Calculated properties

Calculations on the CaYRh4Sn2(11-20) surface in P-6m2 (11.1 Å thick film) with HSE12 yield a work function of 3.87 eV. With HSE06 hybrid DFT, we obtain for a film, in (010) orientation, of TaWMo2 (roughly 9 angstroms thick, using the ordered phase's crystallographic axes) a work function of 4.70 eV. Calculations on the ScAuIn(10-10) surface in P6_3/mmc (4.1 Å thick film) with DFT (PBEsol) yield a work function of 3.21 eV. With HISS, we obtain for the La2Fe3(10-10) surface in P-3m1 (10.5 Å thick film) (remark: doubtful) a work function of 2.99 eV. Calculations on the (110) surface of Y5Ru4Ni in P4/mmm (9.5 Å film) with optB86b-vdW yield a work function of 3.78 eV. Calculations on the LiRuO3(11-20) surface in R3c (5.0 Å thick film) with MS-PBEl yield a work function of 5.31 eV. With HISS, we obtain for the MoNiCu(11-20) surface in P-6m2 (8.2 Å thick film) a work function of 4.69 eV. With HSE06 hybrid DFT, we obtain for the LaAg2Zn(10-10) surface in R-3m (7.9 Å thick film) (remark: doubtful: the cells may differ in a second way, such as a distortion that only some of them made, so their differences needn't come from the stated change) a work function of 3.20 eV. With r2SCAN meta-GGA, we obtain for the WC-type ZrSe(11-20) surface (10.6 Å thick film) a work function of 3.41 eV. With HSE06 hybrid DFT, we obtain for the Rh4CoAl5(110) surface in P4/mmm (8.3 Å thick film) (remark: doubtful) a work function of 4.74 eV. With optPBE-vdW, we obtain for the (110) surface of Y2AgSe in Cmcm (11.7 Å film) a work function of 3.14 eV. With HSE06 hybrid DFT, we obtain for the (110) surface of CoPt2Pd2 in I4/mmm (3.8 Å film) a work function of 5.17 eV. Calculations on the HfZr4C4N(110) surface in I4/mmm (7.0 Å thick film) with HSEsol (remark: doubtful) yield a work function of 3.49 eV. With HISS, we obtain for a (101) film of NiCuIn4 (about 7 Å thick ({111} on the underlying cubic axes), with Sn for the outermost In) a work function of 4.46 eV. With DFT (PBEsol), we obtain for the Ti4RuPd(101) surface in P4/mmm (11.7 Å thick film) a work function of 3.39 eV. With r2SCAN meta-GGA, we obtain for the NbWMo2(010) surface in Immm (9.0 Å thick film) a work function of 4.58 eV.